Calculated properties

Task: estimate the TASK result for an N vacancy near the interface of Al2O3 on GaN(0001) (1.5 Å into the GaN from interface 1, the Ga face, (0001), of GaN against Al2O3) (remark: one site in one model; a metastable level in HSE06; the defect moves or rebonds away from this site; includes a wider rearrangement of the stack; a lower state of another sort isn't counted; the same calculation in HSE06 missed its lab check).
Answer: transition level above valence band of GaN (+3/+2) 1.40 eV

Q: What does HSE06 give for an interface-adjacent H interstitial at the coherent Al0.5Ga0.5N/GaN(0001) heterointerface (2.4 Å into the Al0.5Ga0.5N from interface 1, the Ga face, (0001), of GaN against Al0.5Ga0.5N, bonded to 1 N at charge +1, bonded to 1 Al + 2 Ga at charge -1) (remark: one site in one model; this method missed its lab check)?
A: The transition level above valence band of GaN (+1/-1) is 2.71 eV, the transition level below conduction band of GaN (+1/-1) is 0.50 eV, the transition level above valence band of Al0.5Ga0.5N (+1/-1) is 3.01 eV and the transition level below conduction band of Al0.5Ga0.5N (+1/-1) is 1.14 eV.

Q: What does r²SCAN give for V_O near the HfO2/GaN(0001) interface (HfO2/GaN interface #1 (Ga-polar, (0001)), 3.3 Å on the amorphous HfO2 side, bonded to 4 Hf) (remark: one site in one model; a metastable level in HSE06; not converged with the cell's size; the same calculation in HSE06 missed its lab check)?
A: The transition level above valence band of GaN (+1/0) is 2.33 eV.

Task: estimate the r²SCAN result for an N vacancy plus H close to the interface between SiO2 and a polar face of GaN (in the GaN, 3.9 Å away from interface 1 with SiO2, gallium face (0001)) (remark: one site in one model; a metastable level in HSE06; the passivant doesn't stay bonded at the defect; the same calculation in HSE06 missed its lab check).
Answer: transition level above valence band of GaN (+2/+1) 1.72 eV

Q: What does r²SCAN give for S_N at a two-Si-backed N dangling-bond site near the interface of Si3N4 with the polar faces of GaN (a-Si3N4/GaN(000-1) N-face, interface 2, 2.5 Å into the a-Si3N4) (remark: one site in one model; a metastable level in HSE06; the glass itself may hold the carrier; the same calculation in HSE06 missed its lab check)?
A: The transition level above valence band of GaN (+2/+1) is 0.73 eV and the transition level above valence band of GaN (+1/0) is 0.94 eV.

Task: estimate the TASK result for an N vacancy near the interface of pseudomorphic Al0.25Ga0.75N on GaN(0001) (1.6 Å into the Al0.25Ga0.75N from interface 2, the N face, (000-1), of GaN against Al0.25Ga0.75N) (remark: one site in one model; the same calculation in HSE06 missed its lab check).
Answer: transition level above valence band of GaN (+1/0) 2.72 eV and transition level above valence band of GaN (0/-1) 2.88 eV

Q: What does r²SCAN give for a Ga vacancy near the interface of Al2SiO5 on GaN(0001) (1.5 Å into the GaN from interface 2, the N face, (000-1), of GaN against Al2SiO5, at a site bonded to 4 N) (remark: one site in one model; one charge is only metastable; not converged with the cell's size; the same calculation in HSE06 missed its lab check)?
A: The transition level above valence band of GaN (-2/-3) is 2.46 eV.